With r2SCAN+D4, we obtain for a nanosheet of In3Ga3Se4Te2 (#8) (2 layers) (remark: doubtful) an ionization potential (IP) of 5.5 eV.
Calculations on RhNi5Cu6 (P2/m) with LDA yield an average DOS within approximately ±0.4 eV of the Fermi level of 1.548 states/eV per atom, a spin polarization around the Fermi energy of -2.88 % and a largest on-site spin moment of 0.045 μB.
With SevenNet-l3i5 (machine-learned potential), we obtain for Zn4STe3 (#8) a Voigt–Reuss–Hill shear modulus of 19.68 GPa, an aggregate Young's modulus Y (VRH) of 52.06 GPa and a Poisson's ratio (Hill) of 0.323.
Calculations on Ba4BiP (P4/mmm) with PBEsol yield an average DOS within approximately ±0.4 eV of the Fermi level of 0.720 states/eV per atom.
With PBEsol, we obtain for the (010) face of La6SbBi5 (#12) (13.9 Å film) a specific surface energy of 1.0 J/m^2.
Experimentally, ZrO2 (phase not stated) has a band gap of 5.7 eV (approximate). With HISS, we obtain for ZrO2 (Pca21) a calculated maximum gap around the Fermi energy of 6.416 eV and a calculated highest occupied to lowest unoccupied eigenvalue gap of 6.416 eV.
Calculations on La4YAl3O12 (#2) with r2SCAN yield a calculated band-gap energy of 4.8 eV.
With HSE06, we obtain for the (010) face of InSb2Se (#2) (13.9 Å film) a calculated minimum direct band gap of 1.317 eV.
Calculations on the (110) surface of ZrCd (P4/nmm) (8.7 Å film) with r2SCAN+rVV10 yield an average DOS within approximately ±0.2 eV of the Fermi level of 0.804 states/eV per atom.
With PBEsol, we obtain for the neutral O vacancy (V_O) (next to 1 Al and 1 Zr) in Sr3ZrAl2O9 (#164) (45-atom cell) an average DOS within approximately ±0.4 eV of the Fermi level of 0.453 states/eV per atom.
With HSE06, we obtain for the (010) face of YIr2B2 (#70) (6.9 Å film) (remark: doubtful: it includes the strain energy of another functional's geometry) a specific surface energy of 2.1 J/m^2.
Calculations on Ga2PSb (#12) with r2SCAN yield a formation enthalpy of 0.0 eV per atom.